The band of the torsion of OH bonded to Hf (mixed with the antisymmetric Zr-Cl stretch of Cl bonded to Zr; one mode per cell) at the reacting site after the step Hf-O-H* + ZrCl4 → Hf-O-ZrCl3* + HCl (earlier: HfCl4 binds at O-H and loses Cl as HCl, then H2O replaces the grafted group's Cl with OH, releasing HCl (three times)) on Q³ α-cristobalite SiO2(101) surface (4.9 SiOH nm⁻²) (1.6 nm² cell) was studied in r²SCAN+rVV10 (remark: the product may have lower forms; less sure, as it couples to atoms that were held), where its fraction of the band's vibrational character from the assigned motion equals 51 %.